| formula | symmetry | case | method | remark | result | observed |
|---|---|---|---|---|---|---|
| Li3TlTe3 | Pm-3m | neutral Te vacancy, 28-atom cell | PW91 | doubtful | density of states within about 0.4 eV of the Fermi energy 0.204 states/eV per atom | - |
| beta-germanium nitride(0001) | P6₃/m | 6.2 Å film | PBE | - | ionisation energy 6.2 eV | - |
| NbWMo(0 0 1) | Cmcm | 11.4 Å film | PET-OMat-S (machine-learned potential) | - | surface energy σ 2.8 J/m2 | - |
| Ba₃ZrSnO₇ | I4mm | neutral vacancy on the oxygen sublattice (VO) (next to 1 Sn), 24-atom cell, from the pure elements | r2SCAN | doubtful: it includes the strain energy of another functional's geometry | E_form 4.9 eV | - |
| Fe₂Ni₃Al₅ | C2/m | - | PBEsol | - | E_f -0.6 eV per atom | - |
| brucite H₂MgO₂ | P3̄m1 | - | PBE+D3(BJ) | - | ε_s 8 | static permittivity 7 (powder) |
| Na₂CuO₂(0 1 0) | Immm | 9.1 Å film | PBE | - | workfunction 3.1 eV | - |
| Ce₂PAs(112̄0) | R3̄m | 4.1 Å film | PBEsol | - | workfunction 2.7 eV | - |